We ran r2SCAN on Sn$_2$InAuBa [I4mm, no. 107] and found that its width of the hyperbolic region is 0.05 eV and its avg. Im ε$_{inter}$ for λ from 800 to 2500 nm is 25.